reaction of gaseous ZrBr4 with 7 Al(CH3)3(g) to give solid ZrAl3, 4 Al(CH3)2Br(g) and 13 CH3(g)
functional: r2SCAN+rVV10//rev-vdW-DF2
remark: this method missed its lab check, putting depositions too far uphill
electronic reaction energy: 19.90 eV
reaction free energy with each gas at 1 bar (200 °C): 13.16 eV
reaction free energy with each gas at 1 bar (300 °C): 11.97 eV
reaction free energy with each gas at 1 bar (400 °C): 10.80 eV

reaction ScCp2Cl(g) + SiH3CH3(g) → ScSi(s) + 29/14 CpH(g) + 9/14 CH4(g) + HCl(g)
functional: optB88-vdW//rev-vdW-DF2
remark: this method missed its lab check, putting depositions too far uphill
electronic reaction energy: 2.83 eV
reaction free energy with each gas at 1 bar (200 °C): 1.81 eV
reaction free energy with each gas at 1 bar (300 °C): 1.59 eV
reaction free energy with each gas at 1 bar (400 °C): 1.38 eV

overall reaction WBr5(g) + (5/3) NH3(g) = W(s) + (5/6) N2(g) + 5 HBr(g)
functional: rev-vdW-DF2
remark: this method missed its lab check, putting depositions too far uphill
electronic reaction energy: 2.32 eV
reaction free energy with each gas at 1 bar (200 °C): -0.22 eV
reaction free energy with each gas at 1 bar (300 °C): -0.62 eV
reaction free energy with each gas at 1 bar (400 °C): -1.03 eV

conversion of one Ni(CH2CHCH2)2(g) with 6 O2(g) to Ni(s), releasing 6 CO2(g) and 5 H2(g)
functional: rev-vdW-DF2
remark: this method missed its lab check, putting depositions too far uphill
electronic reaction energy: -24.52 eV
reaction free energy with each gas at 1 bar (200 °C): -27.14 eV
reaction free energy with each gas at 1 bar (300 °C): -27.55 eV
reaction free energy with each gas at 1 bar (400 °C): -27.97 eV